Relaxed structures from a DFT study of the reaction Si3H8* → SiH3SiH2* + SiH3* on Ni/Si-terminated NiSi(111) precovered with 1.9 Me-amd per nm²

They can include metastable forms and reference structures, such as a clean host or a free molecule. Learned potentials proposed many of the starting structures, and made any amorphous part.

A slab (C12H27N6Ni56Si64), relaxed in rev-vdW-DF2 with the first 68 atoms held:
165
Lattice="12.7812 0 0 -2.3901 12.0786 0 0 0 27.5" pbc="T T F"
Si 12.391 1.375 6
Si 5.402 4.395 6
Si 11.195 7.415 6
Si 4.207 10.434 6
Ni 7.761 0.351 6.214
Ni 0.773 3.371 6.214
Ni 6.566 6.391 6.214
Ni -0.422 9.41 6.214
Si 2.795 2.331 6.349
Si 8.588 5.351 6.349
Si 1.6 8.37 6.349
Si 7.393 11.39 6.349
Si 8.068 2.721 6.425
Si 1.08 5.741 6.425
Si 6.873 8.76 6.425
Si -0.115 11.78 6.425
Ni 10.09 1.681 6.56
Ni 3.102 4.701 6.56
Ni 8.895 7.721 6.56
Ni 1.907 10.74 6.56
Si 5.46 0.657 6.774
Si 11.253 3.677 6.774
Si 4.265 6.697 6.774
Si 10.058 9.716 6.774
Ni 4.741 2.824 7.511
Ni 10.534 5.844 7.511
Ni 3.546 8.863 7.511
Ni 9.339 11.883 7.511
Ni 1.213 1.257 7.78
Ni 7.007 4.277 7.78
Ni 0.018 7.296 7.78
Ni 5.811 10.316 7.78
Si 7.483 0.404 8.517
Si 0.494 3.424 8.517
Si 6.288 6.443 8.517
Si -0.701 9.463 8.517
Ni 8.646 2.4 8.731
Ni 1.658 5.42 8.731
Ni 7.451 8.439 8.731
Ni 0.463 11.459 8.731
Si 10.668 1.36 8.866
Si 3.16 1.75 8.942
Si 3.68 4.379 8.866
Si 8.953 4.77 8.942
Si 9.473 7.399 8.866
Si 1.965 7.789 8.942
Si 2.485 10.419 8.866
Si 7.758 10.809 8.942
Ni 5.182 0.71 9.077
Ni 10.975 3.73 9.077
Ni 3.987 6.749 9.077
Ni 9.78 9.769 9.077
Si 6.345 2.706 9.291
Si -0.643 5.725 9.291
Si 5.15 8.745 9.291
Si -1.838 11.765 9.291
Ni -0.167 1.853 10.028
Ni 5.627 4.873 10.028
Ni -1.362 7.892 10.028
Ni 4.432 10.912 10.028
Ni 9.087 0.286 10.296
Ni 2.099 3.305 10.296
Ni 7.892 6.325 10.296
Ni 0.903 9.345 10.296
Si 8.368 2.453 11.033
Si 1.38 5.472 11.033
Si 7.173 8.492 11.033
Si 0.185 11.512 11.033
Ni 3.724 1.427 11.208
Ni 9.503 4.471 11.227
Ni 8.342 10.479 11.213
Ni 2.544 7.493 11.31
Si 5.74 0.384 11.379
Si 11.502 3.382 11.424
Si 4.572 6.425 11.424
Si 9.841 6.827 11.446
Si 10.374 9.437 11.428
Si 2.865 9.838 11.383
Si 10.997 0.792 11.519
Si 4.025 3.802 11.464
Ni 6.049 2.732 11.553
Ni -0.93 5.75 11.555
Ni 4.898 8.769 11.565
Ni -2.131 11.81 11.58
Si 7.217 4.729 11.724
Si 1.437 1.723 11.792
Si 0.235 7.755 11.785
Si 6.061 10.789 11.758
Ni 0.698 3.897 12.527
Ni 7.613 0.88 12.62
Ni -0.471 9.961 12.619
Ni 6.387 6.999 12.832
Ni 8.754 8.381 12.843
Ni 1.773 11.377 12.763
Ni 9.906 2.397 12.92
Ni 2.954 5.322 12.892
Si 3.415 1.333 13.587
Ni 10.402 6.503 13.624
Ni 3.358 9.428 13.561
Si 7.992 10.441 13.592
Ni 11.494 0.473 13.73
Ni 4.52 3.426 13.663
Si 2.232 7.384 13.691
Si 6.514 2.425 13.87
Ni 6.839 4.634 13.871
Si -0.458 5.399 13.916
Ni 5.614 10.706 13.911
Ni 1.063 1.594 13.995
Si 11.92 2.84 13.999
Ni -0.083 7.692 14
Si 10.715 8.853 13.982
Si -1.749 11.416 13.954
Si 9.242 4.35 14.052
Si 4.843 5.76 14.111
Si 3.548 11.684 14.116
Si 8.194 6.532 14.164
Si 5.261 8.46 14.187
Si 1.227 9.69 14.232
Si 9.279 0.496 14.253
Si 2.284 3.506 14.251
H 7.992 8.639 15.949
N 3.011 11.886 15.907
H 9.758 2.387 16.031
N 9.238 4.41 15.97
N 4.828 5.927 15.994
N 8.411 6.594 16
N 1.175 10.367 15.962
H 4.391 3.884 16.052
N 5.247 8.222 16.065
H 7.248 0.727 16.235
H 5.299 10.298 16.18
H -0.194 8.839 16.345
C 1.917 11.365 16.491
C 8.921 5.52 16.643
C 6.261 0.675 16.722
C 9.654 3.231 16.726
C 5.062 7.049 16.683
C 8.389 7.902 16.66
H 5.866 1.703 16.793
C 4.648 4.687 16.757
C 0.116 9.791 16.803
H -0.775 10.442 16.845
H 9.405 8.226 16.942
C 5.264 9.443 16.873
H 10.627 3.382 17.222
H 5.58 4.388 17.27
H 8.904 2.95 17.485
H 3.832 4.779 17.491
H 4.353 9.533 17.49
H 6.156 9.512 17.517
H 7.745 7.906 17.553
H 6.406 0.262 17.733
H 0.476 9.584 17.822
C 1.477 11.934 17.819
H 4.215 0.886 17.935
H 0.383 11.94 17.884
C 9.165 5.566 18.126
C 5.094 6.974 18.189
H 10.229 5.381 18.34
H 5.692 6.113 18.52
H 8.596 4.771 18.635
H 8.886 6.525 18.567
H 4.076 6.829 18.587
H 5.507 7.879 18.64
H 1.861 11.345 18.669
